zirconium trisulphide in P2_1/m, 2D sheet, 1L; HSE06+D3; calculated minimum direct energy gap 2.042 eV [experiment: bulk ZrS3 (ZrSe3 type, P21/m): smallest direct gap 2.57 eV (single crystal, E perpendicular to b, optical absorption)]
Zn6Au3La2 in P31m, neutral Zn vacancy (8-fold site), supercell size: 33 atoms; DFT (r2SCAN); mean density of states in a window of roughly ±0.4 eV centred on EF 0.571 states/eV per atom
GaAgPd2, thin film exposing the (110) face, ~8 Å thick; hybrid DFT (HSE06); calculated E_gap 0.00 eV
gadolinium monosilicide(010) slab in Pnma, 3.8 Å slab; DFT (PBEsol); valence band maximum below the vacuum level 3.00 eV
PtRhYSi2 in I-4m2, neutral Si-on-Rh antisite, supercell size: 25 atoms; r2SCAN+SOC; mean density of states in a window of roughly ±0.4 eV centred on EF 0.433 states/eV per atom
rocksalt indium monoarsenide in Fm-3m; DFT (PBEsol); bulk modulus K 74 GPa [experiment: bulk modulus 40.6 GPa (rock-salt, high-pressure phase, extrapolated to zero pressure, EDXD)]
elemental ruthenium, substitutional Zr impurity, 1 in every 36 substituted; DFT (PBEsol); mean density of states in a window of roughly ±0.4 eV centred on EF 0.825 states/eV per atom
Zn2Sn2BiAsSb2 in P1; DFT (r2SCAN) (remark: doubtful: so small a gap may close between the k-points); calculated E_gap 0.04 eV
InTaO4 in Cmmm, (100) surface, 16.9 Å film; hybrid DFT (HSE06); valence band maximum below the vacuum level 7.69 eV
In3Pt2Y2 in C2/m, neutral Pt vacancy, vs. pure elements, 28 atoms/cell; hybrid DFT (HSE06) (remark: doubtful: it includes the strain energy of another functional's geometry); ΔEf 2.51 eV
Nb5Ta7 in Cmmm, Cr atom occupying a Nb lattice site (site 3 of 3), 1 in every 10 substituted; hybrid DFT (HSE06); mean density of states in a window of roughly ±0.4 eV centred on EF 1.081 states/eV per atom
rhombohedral potassium metaniobate, In atom occupying a Nb lattice site, 1 in every 7 substituted; DFT (r2SCAN); substitution energy 8.26 eV